Mg2Ni2Ta2O9 (P-3c1), (0001) surface; HSE06, as a correction to r2SCAN+U+rVV10; ionisation energy by HSE06 6.41 eV; electron affinity by HSE06 at the most stable face 1.33 eV
Ho3CrO6 (R-3), (21-34) surface; HSE06, as a correction to r2SCAN+rVV10 (remark: 4f levels left out); ionisation energy by HSE06 5.42 eV; electron affinity by HSE06 0.55 eV
MoNbO$_4$ (#65), (010) facet; HSE06, as a correction to r2SCAN+U+rVV10; ionisation energy by HSE06 5.20 eV; electron affinity by HSE06 4.34 eV
Br$_2$CsF (#123), (110) facet; HSE06, as a correction to r2SCAN+rVV10; ionisation energy by HSE06 6.53 eV; electron affinity by HSE06 at the most stable face 3.29 eV
Bi2Ga4S9 (P21/m), (101) surface; HSE06, as a correction to r2SCAN+rVV10 (remark: about 1.6 eV more on a face of like energy); ionisation energy by HSE06 5.33 eV; electron affinity by HSE06 at the most stable face 3.15 eV
NaNbO2F2 (P21/c), (100) surface; HSE06, as a correction to r2SCAN+rVV10; ionisation energy by HSE06 8.25 eV; electron affinity by HSE06 3.19 eV
MgO$_3$Pb (#148), (0001) facet, against: InP; HSE06, as a correction to r2SCAN (remark: about 0.5 eV more on a face of like energy); ionisation energy by HSE06 7.04 eV; electron affinity by HSE06 4.64 eV
LiNaTe (#62), (100) facet; HSE06, as a correction to r2SCAN+rVV10 (remark: about 0.9 eV more on a face of like energy); ionisation energy by HSE06 3.63 eV; electron affinity by HSE06 at the most stable face 0.17 eV
strontium selenite (SrSeO$_3$) (#11), (001) facet; HSE06, as a correction to r2SCAN+rVV10 (remark: about 0.4 eV more on a face of like energy); ionisation energy by HSE06 6.43 eV; electron affinity by HSE06 1.47 eV
In3AlP4 (I-42m), (110) surface; HSE06, as a correction to r2SCAN+rVV10; ionisation energy by HSE06 5.77 eV; electron affinity by HSE06 at the most stable face 3.72 eV
HgP (#12), (001) facet; HSE06, as a correction to r2SCAN+rVV10; ionisation energy by HSE06 4.84 eV; electron affinity by HSE06 4.35 eV
perovskite CrMn$_2$O$_6$Sb, (011) facet; HSE06, as a correction to r2SCAN+U+rVV10 (remark: about 0.9 eV more on a face of like energy); ionisation energy by HSE06 5.76 eV; electron affinity by HSE06 at the most stable face 2.20 eV
GdBiSe3 (Pnma), (101) surface, against: GaAs; HSE06, as a correction to r2SCAN+rVV10; ionisation energy by HSE06 6.11 eV; electron affinity by HSE06 4.17 eV
GeSi7 (P-43m), (311) surface; HSE06, as a correction to r2SCAN+rVV10; ionisation energy by HSE06 5.13 eV; electron affinity by HSE06 at the most stable face 4.17 eV
hexagonal GaTe (P63/mmc), (0001) surface; HSE06, as a correction to r2SCAN+rVV10; ionisation energy by HSE06 4.59 eV; electron affinity by HSE06 at the most stable face 4.02 eV [measured: GaTe (C2/m): ionisation energy 4.95 eV]
molybdenum diselenide (MoSe$_2$) (#194), (0001) facet; HSE06, as a correction to r2SCAN+rVV10; ionisation energy by HSE06 5.15 eV; electron affinity by HSE06 4.03 eV